Computed values

[r²SCAN+rVV10//rev-vdW-DF2] H₂ on C₂H₅/Ru(0001) at a precoverage of 5.9 C₂H₅/nm², 1.02 nm² surface supercell (remark: the same calculation in rev-vdW-DF2 missed its lab check on clean surfaces; a stray imaginary mode, so a lower structure may lie near; an adsorbed state may be short-lived; it may split as it lands; it binds differently on the clean surface): change in adsorption energy relative to the clean surface (positive = weaker binding) = 0.63 eV
[r²SCAN+rVV10//rev-vdW-DF2] Ir(CH3C(O)CC(CH3)O)(acac)2 adsorbed on Ir(111) precovered with 15.5 Si per nm², 1.61 nm² cell, acac: acetylacetonate (remark: the same calculation in rev-vdW-DF2 missed its lab check on clean surfaces; an adsorbed state may be short-lived; it binds differently on the clean surface): change in adsorption energy relative to the clean surface (positive = weaker binding) = -0.04 eV
[r²SCAN+rVV10//rev-vdW-DF2] H2 adsorbed on Mo(110) precovered with 10.7 F per nm², 1.12 nm² cell (remark: the same calculation in rev-vdW-DF2 missed its lab check on clean surfaces; an adsorbed state may be short-lived; it may split as it lands; the layer has a lower arrangement that the search missed): change in adsorption energy relative to the clean surface (positive = weaker binding) = 0.17 eV
[RPBE//rev-vdW-DF2] Rh(acac)3 on the Si-covered Rh(111) surface (Si coverage 15.9 nm⁻²), 1.57 nm² cell, acac: acetylacetonate (remark: the same calculation in rev-vdW-DF2 missed its lab check on clean surfaces; it binds differently on the clean surface): change in adsorption energy relative to the clean surface (positive = weaker binding) = -1.25 eV
[optB88-vdW//rev-vdW-DF2] CH₃* on Al–Ni-terminated NiAl(110) with 2.4 preadsorbed Cp groups per nm², 1.64 nm² surface supercell (remark: the same calculation in rev-vdW-DF2 missed its lab check on clean surfaces; the search may have missed a lower arrangement of the layer; the clean surface's cell may differ in width): change in adsorption energy relative to the clean surface (positive = weaker binding) = 0.05 eV
[rev-vdW-DF2] Si₃H₈ on the Ni/Si-terminated NiSi(111) surface at an initial Si adatom coverage of 2.6 nm⁻², 1.16 nm² surface supercell (remark: this method missed its lab check on clean surfaces; an adsorbed state may be short-lived): change in adsorption energy relative to the clean surface (positive = weaker binding) = 0.08 eV